formula  symmetry  system  method  remark  surface energy σ [J/m²]
NaBiTe2  R3m  (11-20) surface, 5.2 Å film  PET-OMAD-S (machine-learned potential)  -  0.18
IrSn4  Ccce  (110) surface, 11.3 Å film  PET-OMat-S (machine-learned potential)  -  0.67
(001) B20 MnSi surface  -  film thickness 9.0 Å  GGA-PBE  -  2.06
CoFe  Pm-3m  (110) surface, 15.4 Å film  GGA-PBEsol  doubtful: the cells may differ in a second way, such as a distortion that only some of them made, so their differences needn't come from the stated change  0.87
(0001) C40 Si2V surface  P6422, no. 181  film thickness 4.2 Å  GGA-PBEsol  -  2.32
(11-20) AsCdPSn surface  R3m, no. 160  film thickness 4.2 Å  GGA-PBEsol  -  0.46
(100) NbTi3 surface  I4/mmm, no. 139  film thickness 3.9 Å  GGA-PBEsol  -  1.80
β-Ge3N4  P63/m  (0001) surface, 7.8 Å film  PBE+D3  doubtful: it includes the strain energy of another functional's geometry  2.14
(010) CaSiSr surface  Pnma, no. 62  film thickness 4.9 Å  MACE-MPA-0 (machine-learned potential)  -  0.46
(110) Mo4Nb3 surface  C2/m, no. 12  film thickness 9.2 Å  r2SCAN meta-GGA  doubtful: it includes the strain energy of another functional's geometry  3.18
(001) InO3Sc surface  C2/m, no. 12  film thickness 13.1 Å  PET-OMat-S (machine-learned potential)  -  0.72
LiIr  P-6m2  (11-20) surface, 6.6 Å film  SevenNet-l3i5 (machine-learned potential)  -  2.02